ZrCl4 adsorbate on the clean (100) surface of copper, adsorbed without dissociation, 0.99/nm²
functional: vdW-DF2
remark: the same calculation in r2SCAN+rVV10 missed its lab check
energy of adsorption, negative when adsorption is favorable: -0.50 eV

amorphous SiO2 bearing 4.1 OH per nm², with adsorbed CF2, adsorbed without dissociation, 0.69/nm²
functional: ωB97M-V//r2SCAN+rVV10
remark: the same calculation in r2SCAN+rVV10 missed its lab check; one small patch, and a learned potential made the glass; the surface is metastable, as it has a lower form; at best metastable, as a reacted form is lower in r2SCAN+rVV10
energy of adsorption, negative when adsorption is favorable: -0.48 eV

InCp adsorbed on hydroxylated wurtzite ZnO(0001), with 5.6 bridging OH per nm², adsorbed without dissociation, 0.92/nm²
functional: r2SCAN+rVV10
remark: not checked against measurements; partly dissociated, with a bond stretched by over 18%; the slab has an unscreened polarization field; a bond of the surface opens
energy of adsorption, negative when adsorption is favorable: -1.40 eV

EtI adsorbed on bare θ-TaN(0001), ending in Ta, adsorbed without dissociation, 1.12/nm²
functional: vdW-DF2
remark: the same calculation in r2SCAN+rVV10 missed its lab check; the surface is metastable, as it has a lower form; at best metastable, as a reacted form is lower in r2SCAN+rVV10
energy of adsorption, negative when adsorption is favorable: -1.13 eV